hexagonal TiB2(0001) grown on orthorhombic YFeO3(110)
functional: r²SCAN+rVV10
remark: this method failed a lab check: work of separation
work of separation: 3.77 J/m²

C15 ZrW2(111) grown on monoclinic Nb2O5(100)
functional: r²SCAN+rVV10
remark: this method failed a lab check: work of separation
work of separation: 3.86 J/m²

Pm-3m HoMg(111) on P63/mmc InSe(0001)
functional: r²SCAN+rVV10
remark: this method failed a lab check: work of separation
work of separation: 2.60 J/m²

Ru(0001) on TaN-ended TaN(11−21) (ε-TaN structure)
functional: r²SCAN+rVV10
work of separation: 3.82 J/m²
work of adhesion (at most twice the metal's surface energy): 3.82 J/m²
contact angle: 80 degrees
spacing: 2.02 Å

In(101) on Sr-ended SrZrO3(101) (orthorhombic perovskite structure)
functional: r²SCAN+rVV10
remark: this method failed a lab check: a work of adhesion's change between two substrates
work of separation: 0.77 J/m²
work of adhesion (at most twice the metal's surface energy): 0.77 J/m²

B2 ErMg(100) grown on cubic Ag3PO4(100)
functional: r²SCAN+rVV10
remark: this method failed a lab check: work of separation
work of separation: 4.63 J/m²

tetragonal CuAl2(101) grown on marcasite-type NiSb2(010)
functional: r²SCAN+rVV10
work of separation: 1.59 J/m²
shortest distance across: 2.44 Å
contact potential: -0.11 eV

Pm-3n V3Sn(110) on P-3m1 Ba3MgNb2O9(11-20)
functional: r²SCAN+rVV10
remark: this method failed a lab check: work of separation
work of separation: 2.50 J/m²

hexagonal K3Sb(0001) grown on cubic BAs(111)B
functional: r²SCAN+rVV10
work of separation: 1.11 J/m²
shortest distance across: 3.21 Å

tetragonal BaTiO3(110) grown on orthorhombic Sr2Sn(001)
functional: r²SCAN+rVV10
work of separation: 1.00 J/m²
shortest distance across: 2.39 Å
interface dipole: 0.67 eV

Co(0001) on Pd2Si(11−21) (Fe2P structure)
functional: r²SCAN+rVV10
remark: this method failed its lab check
work of separation: 3.39 J/m²
work of adhesion (at most twice the metal's surface energy): 3.39 J/m²
contact angle: 71 degrees

hexagonal Ti5Si3(0001) grown on rhombohedral Bi3Se4(0001)
functional: r²SCAN+rVV10
work of separation: 2.71 J/m²
shortest distance across: 2.44 Å
contact potential: -1.76 eV